tetragonal Ga₃Cu₂Ta [P4/mmm, #123] by HSE06 => mean density of states in a window of roughly ±0.2 eV centred on EF 0.286 states/eV per atom
L12 Al₃Ti [Pm3̄m, #221] by r2SCAN => mass per unit volume 3.456 g/cm^3, average nearest-neighbour interatomic distance 2.797 angstrom, cell length a 3.956 angstrom, average distance from the Al site to its 12 nearest neighbors 2.797 angstrom; vs experiment: a = 3.972 Å (metastable L1_2, AuCu3 type, made by splat cooling); Al3Ti (I4/mmm): density 3.4 g/cm³
cubic ordered VGe₀.₂₅Sn₀.₇₅ [P4̄3m, #215] by r2SCAN+rVV10 (remark: not the ground state) => V/N 28.5 Å³ per atom
monoclinic Cd₂Cs₂SSe₂ [C2/m, #12], under biaxial strain of +2% in the (100) plane by RS-DDH => calculated minimum direct band gap 2.853 eV
rhombohedral Ga₂NP [R3m, #160], under biaxial strain of -3% in the (0001) plane by LDA => V/N 14.6 Å³ per atom
monoclinic ZnNaRbO₂ [C2/m, #12] by r2SCAN => static εr 9.1
rhombohedral AlCd₃ScO₆ [R3m, #160] by PBEsol => electron band mass 0.24 m_0
hexagonal Mg₃N₂ [P6₃/mmc, #194], under biaxial strain of +1% in the (0001) plane by PBEsol => lowest zone-center optical phonon frequency (negative if imaginary) 139.1 cm⁻¹, isotropic average of the lattice thermal conductivity tensor at 300 K 9.341 W/m-K, lattice thermal conductivity κ⊥ (normal to c) at 300 K 7.690 W/m-K, average lattice thermal conductivity of the isotopically pure crystal at 300 K 9.496 W/m-K
monoclinic ScYLi₂Se₂S₂ [P2/m, #10] by PBEsol => V/N 19.8 Å³ per atom
rhombohedral ordered In₀.₂₅Ga₀.₇₅As₀.₂₅Sb₀.₇₅ [R3m, #160] by PBEsol => V/N 28.5 Å³ per atom
NbCr3 [Immm], on the lattice of VCr3 by r2SCAN (remark: without LO-TO splitting) => top zone-centre optical mode 395 cm⁻¹
tetragonal Ga₂PdRu [P4/mmm, #123] by MS1 => mean density of states in a window of roughly ±0.2 eV centred on EF 0.308 states/eV per atom